Calculated properties

Calculations on a B1 PbS(0 0 1) slab (thickness t = 6.0 Å) with WC (remark: doubtful: it includes the strain energy of another functional's geometry) yield a surface energy σ of 0.24 J/m2.